Simulation summary

We ran r2SCAN on HSE06 geometries on Ga on Zr's site in monoclinic ZrO2 (P21/c) (charge 0, spin 1/2, about C1 symmetry, nucleus: Zr with 7 O at 2.05 to 2.29 Å, 2.29 Å from the atom with the most spin) (remark: a lower, rearranged state exists) and found that its quadrupole interaction constant eQV_zz/h for zirconium-91 is -33.9 MHz and its site spin magnetisation (Voronoi-cell integration) is -0.013 electrons.
We ran HSE on the F–Ta complex (F_O–Ta_Hf) in ordered Hf0.5Zr0.5O2 (Pc, no. 7) (polar orthorhombic phase, Hf and Zr in alternate (001) planes, charge -1, spin 1/2, on the O site with 2 Hf and 2 Zr at a mean 2.19 Å, about C1 symmetry, nucleus: Zr with 7 O at 2.04 to 2.31 Å, 3.17 Å from the atom with the most spin) (remark: not checked against measurements; this charge is never the stable one) and found that its quadrupole interaction constant eQV_zz/h for zirconium-91 is -25.8 MHz and its η_EFG is 0.31.
When a vacancy on the O sublattice (V_O) in zircon (ZrSiO4) (charge +1, spin 1/2, about Cs symmetry, nucleus: Zr with 7 O at 2.03 to 2.27 Å, 3.78 Å from the atom with the most spin) is calculated with DD-PBE0 on HSE06 geometries (remark: this charge is never the stable one), the quadrupole interaction constant eQV_zz/h for zirconium-91 is -53.9 MHz and the site spin magnetisation (Voronoi-cell integration) is 0.073 electrons.